[DFT (r2SCAN)] Au₄TiCu [Amm2, no. 38], 1/1 SL (remark: doubtful: it includes the strain energy of another functional's geometry): enthalpy of formation = -0.16 eV/atom
[DFT (PBEsol)] ordered LaZn₀.₅Cd₀.₅Si [Pc, no. 7], 2/2 SL: enthalpy of formation = -0.58 eV/atom
[r2SCAN+D3(BJ)] TiSnSe₂S₂ [P2/m, no. 10], 2/2 SL: enthalpy of formation = -0.90 eV/atom
[DFT (PBEsol)] ScAlTe₂ [P-3m1, no. 164], 4/4 SL: enthalpy of formation = -0.70 eV/atom
[rMS-RPBEl] NbVC2 [Pmmn], 4 + 4 superlattice: enthalpy of formation = -0.48 eV/atom
[DFT (LDA)] CuBSeS [I2₁2₁2₁, no. 24], 1/1 SL: enthalpy of formation = -0.31 eV/atom
[DFT (r2SCAN)] CaPd2SnSi [I4mm]: enthalpy of formation = -0.73 eV/atom
[PET-OMat-S (machine-learned potential)] ScAg4Sn [F-43m]: enthalpy of formation = -0.11 eV/atom
[DFT (r2SCAN)] PtAg₅ [P4/mmm, no. 123]: enthalpy of formation = -0.01 eV/atom
[SCAN+rVV10] D022 NbAl3 [I4/mmm] (remark: doubtful: it includes the strain energy of another functional's geometry): enthalpy of formation = -0.47 eV/atom
[hybrid DFT (HSE06)] AgGa₃As₂Se₂ [P-4m2, no. 115]: enthalpy of formation = -0.51 eV/atom
[DFT (PBEsol)] Re2AlGaSi2 [P4mm], 1 + 1 superlattice: enthalpy of formation = -0.44 eV/atom
[vdW-DF2] BaAg2Pd [Cmcm] (remark: doubtful: it includes the strain energy of another functional's geometry): enthalpy of formation = -0.39 eV/atom
[hybrid DFT (HSE06)] Al₂TeSSe [Cc, no. 9]: enthalpy of formation = -0.90 eV/atom
[RPA@PBEsol] Hf₂FeIr [Fm-3m, no. 225] (remark: doubtful: it includes the strain energy of another functional's geometry): enthalpy of formation = -0.62 eV/atom
[DFT (r2SCAN)] InSnCu₂ [P-6m2, no. 187], 1/1 SL: enthalpy of formation = -0.01 eV/atom
[DFT (LDA)] MnCo₃Ga₂ [Cmmm, no. 65] (remark: doubtful: it includes the strain energy of another functional's geometry): enthalpy of formation = -0.24 eV/atom
[hybrid DFT (HSE06)] TiTaCu [P4/nmm, no. 129]: enthalpy of formation = -0.04 eV/atom
[mBEEF] KGdSe₂ [R-3m, no. 166] (remark: doubtful: it includes the strain energy of another functional's geometry): enthalpy of formation = -1.91 eV/atom
[MS0] Sc2Hf4AsP [C2/m], 2 + 2 superlattice (remark: doubtful: it includes the strain energy of another functional's geometry): enthalpy of formation = -0.70 eV/atom
[BLYP] FeCoRuGe [F-43m, no. 216], 1/1 SL (remark: doubtful: it includes the strain energy of another functional's geometry): enthalpy of formation = 0.02 eV/atom
[hybrid DFT (HSE06)] HfIrSi [Pnma, no. 62]: enthalpy of formation = -1.24 eV/atom
[hybrid DFT (HSE06)] SrPtSn₂Ge [I4mm, no. 107]: enthalpy of formation = -0.67 eV/atom
[PET-OMAD-S (machine-learned potential)] ordered CsZnAs₀.₅P₀.₅ [P-6m2, no. 187], 1/1 SL: enthalpy of formation = -0.41 eV/atom